Computed values

hybrid DFT (HSE06) gives the point defect Ca<sub>Ga</sub> in GaN (charge +1, spin 1, about Cs symmetry, nucleus: Ga with 4 N at 1.94 to 1.95 Å, 4.68 Å from the atom with the most spin, mean of 2 alike) (remark: the isotropic part lacks core polarization) a principal ⁶⁹Ga hyperfine value (smallest in size) of -2.75 MHz, a principal ⁶⁹Ga hyperfine value (middle in size) of -7.41 MHz and a principal ⁶⁹Ga hyperfine value (largest in size) of -7.55 MHz.